Computed values

formula  space group  system  functional  N(E) within ~0.4 eV of E_F [states/eV per atom]
hexagonal ordered Ta0.5Nb0.5P  P-6m2, No. 187  titanium incorporated on the tantalum sublattice, on 1 of 9 sublattice sites  DFT (PBE)  0.301